Computed values

formula	space group	system	functional	result
Ti2HgCl4	C2/m	-	r2SCAN+D3(BJ)	enthalpy of formation -1.51 eV/atom
Cu4 Ni5 (001)	I4/mmm, No. 139	7.0 Å film	PBEsol	surface energy γ 2.31 J m⁻²
zircon-type neodymium chromate(V)	-	(110) facet, 5.1 Å film	MACE-MPA-0 (machine-learned potential)	surface energy γ 0.72 J m⁻²
Br4 Hg1 Tl2 (001)	C2/m, No. 12	7.4 Å film	LDA	CBM depth below vacuum 3.44 eV
Mg5GaSn	P4/mmm	neutral Mg vacancy (14-fold site), 28-atom cell	r2SCAN	average outward relaxation of the first-neighbor shell around the defect -0.042 Å; largest displacement magnitude among host-lattice atoms 0.109 Å
Re4 Si2 Y1 (001)	P4₂/mnm, No. 136	6.2 Å film	PBEsol	DOS near EF (about ±0.2 eV) 0.728 states/eV per atom
Nb1 O12 Ta1 Y5	C2, No. 5	-	PBEsol	DOS near EF (about ±0.4 eV) 0.073 states/eV per atom; enthalpy of mixing ΔH_mix from the C2/m end members Y₅Nb₂O₁₂ and Y₅Ta₂O₁₂ -1.598 meV/atom
Cu2 La1 P2	P3̄m1, No. 164	-	PBEsol	enthalpy of formation -0.73 eV/atom